Calculated properties

With r2SCAN0, we obtain for CsMgZn3As3 in Pmm2 a calculated minimum direct band gap of 1.981 eV.